| formula | space group | functional | mean electron effective mass [electron masses] |
|---|---|---|---|
| Pb3Zn2S5 | I-4m2, no. 119 | PBEsol | 0.97 |
| C6Br6 | P21/c, no. 14 | HSE06+D3(BJ) | 0.66 |